Computed values

Q: What does WC give for AuIn (space group P4/nmm)?
A: The volume is 20.8 Å³/atom.

Q: What does r²SCAN give for SrMgZnGa$_2$ (space group I$\bar{4}$m2) ((110)-plane biaxial strain: -0.75%)?
A: The volume is 21.7 Å³/atom.

Task: estimate the GGA-PBEsol result for LaYS$_2$ (space group P4/mmm).
Answer: volume 22.5 Å³/atom

Task: estimate the r2SCAN+SOC result for Rb$_2$AuBr (space group Cmcm).
Answer: volume 39.2 Å³/atom

Q: What does MACE-MPA-0 (machine-learned potential) give for MgGa$_2$HfO$_6$ (space group R3)?
A: The volume is 10.8 Å³/atom.

Q: What does PET-MAD-S 1.6 (machine-learned potential) give for Sr$_4$As$_2$ClBr (space group P2/m) ((100)-plane biaxial strain: -1%)?
A: The volume is 31.8 Å³/atom.

Task: estimate the PET-OMAD-S (machine-learned potential) result for Ba$_3$Be$_3$AsP$_2$H$_3$ (space group R3).
Answer: volume 17.1 Å³/atom

Q: What does TM give for Rb$_2$MgGeTe$_4$ (space group I$\bar{4}$2m)?
A: The volume is 33.9 Å³/atom.